First-principles data

According to r2SCAN+U, V2MoSiO6 in P1 has a mean spins with what they induce (Mo) of 3 μB.